We ran r2SCAN on HSE06 geometries on the vanadium interstitial in Si (charge +1, spin 2, about D2d symmetry, nucleus: Si with 4 Si at 2.35 to 2.36 Å, 5.95 Å from the atom with the most spin, mean of 8 alike) (remark: the ground state is unsure) and found that its net spin within the atom's Voronoi cell is 0.011 electrons.